Simulation summary

compound & symmetry & system & theory & VBM depth below vacuum [eV] \\
\hline
monoclinic C$_{6}$H$_{8}$Cl$_{2}$O$_{4}$Pb$_{2}$ (001) & P2$_{1}$/c & outermost layer Cl (out of HOCl), subsurface PbH (out of PbHCO), half a layer of H, HCl (out of HOCl), O (out of HOCl), half a layer of H, CO (out of PbHCO), C, C, C, C, PbHCO, 2 H, HOCl, HO (out of HOCl) and 2 H, from the bulk band edges & HSE06 & 7.89 \\